First-principles data

* HfInSe2 [R3m]: DFT (LDA) energy of formation -0.98 eV/atom
* ZrFe4SiGe [Cmmm]: DFT (LDA) (remark: doubtful: it includes the strain energy of another functional's geometry) energy of formation -0.43 eV/atom
* Mg4LaIr2 [P42/mnm]: DFT-PBEsol energy of formation -0.36 eV/atom
* BaRh2Ge2 [I4/mmm]: DFT-r2SCAN energy of formation -0.82 eV/atom
* Ti2TaFe [P4/mmm]: DFT-HSE06 (remark: doubtful: it includes the strain energy of another functional's geometry) energy of formation 0.06 eV/atom
* PtCuAl [P-3m1]: rev-vdW-DF2 (remark: doubtful: it includes the strain energy of another functional's geometry) energy of formation -0.63 eV/atom
* monoclinic As2Te3: r²SCAN+D3(BJ) energy of formation 0.00 eV/atom; vs expt.: formation enthalpy -37.656 kJ/mol (298.15 K)
* Cd2SnSe4 [I-4]: DFT-r2SCAN energy of formation -0.60 eV/atom
* MgCdZnSe2S [C2]: DFT-PBEsol energy of formation -0.84 eV/atom
* Hf2TaZr3GaBi2 [Amm2]: DFT-HSE06 (remark: doubtful: it includes the strain energy of another functional's geometry) energy of formation -0.43 eV/atom
* InAlBP3 [P3m1]: DFT (LDA) (remark: doubtful: it includes the strain energy of another functional's geometry) energy of formation -0.10 eV/atom
* RhTeBr [P3m1]: HSE06+D3(BJ) (remark: doubtful: it includes the strain energy of another functional's geometry) energy of formation -0.69 eV/atom
* Li2H8AsPC2O6 [P2_1]: rVV10 energy of formation -1.15 eV/atom
* ordered Ga0.5Al0.5Te0.375Se0.125S0.5 [P3m1]: PET-OMat-S+D3(BJ) (machine-learned potential) energy of formation -0.59 eV/atom
* ordered Sr0.5Ca1.5Zn [P4mm]: DFT-HSE06 (remark: doubtful: it includes the strain energy of another functional's geometry) energy of formation -0.12 eV/atom
* IrNiCu5 [Cm]: DFT (LDA) (remark: doubtful: it includes the strain energy of another functional's geometry) energy of formation 0.09 eV/atom
* ZrCuGa [F-43m]: PET-OMAD-S (machine-learned potential) energy of formation -0.41 eV/atom
* WV2MoSe8 [Cm]: rev-vdW-DF2 energy of formation -0.66 eV/atom
* LaAl [Cmcm]: vdW-DF3-opt1 (remark: doubtful: it includes the strain energy of another functional's geometry) energy of formation -0.43 eV/atom
* Zr3Hf2TiGe2P [Amm2]: DFT-PBEsol energy of formation -0.95 eV/atom
* Pd6InSn [P-6m2]: OFR2 (remark: doubtful: it includes the strain energy of another functional's geometry) energy of formation -0.46 eV/atom
* CdSn2O2Br2 [C2/m]: rVV10 energy of formation -1.30 eV/atom
* GeSiN2O [Cc]: DFT (LDA) (remark: doubtful: it includes the strain energy of another functional's geometry) energy of formation -1.38 eV/atom
* Nb3CoRu2Si3 [Amm2]: MACE-MPA-0 (machine-learned potential) energy of formation -0.66 eV/atom
* SrNi2Ga2 [I4/mmm]: SevenNet-0 (machine-learned potential) energy of formation -0.41 eV/atom
* Pd2NiAu3Sn6 [C2/m]: OFR2 (remark: doubtful: it includes the strain energy of another functional's geometry) energy of formation -0.31 eV/atom
* Na2Te2AsPO10 [P1]: DFT-r2SCAN energy of formation -1.74 eV/atom
* MnCo3Ni3 [P6_3/m]: DFT-HSE06 (remark: doubtful: it includes the strain energy of another functional's geometry) energy of formation -0.08 eV/atom
* Mg2Cd2TeSe3 [C2]: DFT-r2SCAN energy of formation -1.03 eV/atom
* Pd2AsTe [P2_1/c]: DFT-HSE06 (remark: doubtful: it includes the strain energy of another functional's geometry) energy of formation -0.45 eV/atom
* Cr3Si [Pm-3n]: revTPSS (remark: doubtful: it includes the strain energy of another functional's geometry) energy of formation -0.39 eV/atom; vs expt.: formation enthalpy -30 kcal/mol, or -0.325 eV/atom (298 K)
* ordered W0.5Mo0.5S1.5Te0.5 [Cm]: PET-MAD-S 1.6+D3(BJ) (machine-learned potential) energy of formation -0.82 eV/atom